DFT results

| Compound | Symmetry | Case | Theory | Volume per atom [Å^3/atom] |
|---|---|---|---|---|
| ordered Fe₂Ga₀.₅Al₂.₅ | P4/mmm | NSP calculation | r2SCAN | 12.2 |
| Pd3Cu2In2 | R-3m | +0.5% biaxial strain in the (0001) plane | PBEsol | 15.6 |